wurtzite Al0.67Sc0.33N with Ca on 8.33% of the cation sites and Ti on 8.33% of the cation sites, stress-free, one quasi-random Al24Sc16Ti4Ca4N48 cell, single domain; r2SCAN (remark: the same calculation in r2SCAN+rVV10 missed its lab check; uncertain, as one strain is very soft; functionals disagree widely); piezoelectric constant d33: 36.1 pm/V
magnesium- and tin-codoped wurtzite GaN, with 16.7% and 16.7% of cation sites occupied, respectively, fully relaxed, single Ga32Mg8Sn8N48 SQS, single domain; HSE06 (remark: the same calculation in r2SCAN+rVV10 missed its lab check); piezoelectric constant d33: 4.5 pm/V; piezoelectric constant d31: -2.1 pm/V; piezoelectric constant d15: -3.9 pm/V; piezoelectric constant d33,f of a clamped film (along c): 3.29 pm/V
cation-codoped polar orthorhombic ZrO2 containing Sr (3.12% of cation sites) and Nb (6.25% of cation sites), zero stress, single Zr29Nb2SrO64 SQS, single domain, axis 1 ∥ long axis, axis 3 ∥ P (fluorite reference); PBEsol (remark: not checked against measurements); piezoelectric constant d33: -2.5 pm/V; piezoelectric constant d31: -3.3 pm/V; piezoelectric constant d32: -3.0 pm/V; piezoelectric constant d15: -3.1 pm/V; piezoelectric constant d24: 11.0 pm/V; piezoelectric constant d33,f of a clamped film (along c): -4.57 pm/V
potassium-doped Hf0.5Zr0.5O2 in the polar Pca2_1 phase, K on 6.25% of cation sites with compensating V_O on 4.69% of O sites, zero stress, single Hf15Zr15K2O61 SQS, single domain, axis 1 ∥ long axis, axis 3 ∥ P (fluorite reference); PBEsol (remark: not checked against measurements; a more distorted form of the stress-free polar phase is lower); piezoelectric constant d33: -1.7 pm/V; piezoelectric constant d31: -1.5 pm/V; piezoelectric constant d32: -4.0 pm/V; piezoelectric constant d15: -2.6 pm/V; piezoelectric constant d24: 6.5 pm/V; piezoelectric constant d33,f of a clamped film (along c): -3.56 pm/V
cation-codoped polar orthorhombic Hf0.5Zr0.5O2 containing Sr (3.12% of cation sites) and Ta (6.25% of cation sites), zero stress, single Zr15Hf14Ta2SrO64 SQS, single domain, axis 1 ∥ long axis, axis 3 ∥ P (fluorite reference); PBEsol (remark: not checked against measurements); piezoelectric constant d33: -2.2 pm/V; piezoelectric constant d31: -3.0 pm/V; piezoelectric constant d32: -2.3 pm/V; piezoelectric constant d15: -2.5 pm/V; piezoelectric constant d24: 9.5 pm/V; piezoelectric constant d33,f of a clamped film (along c): -3.95 pm/V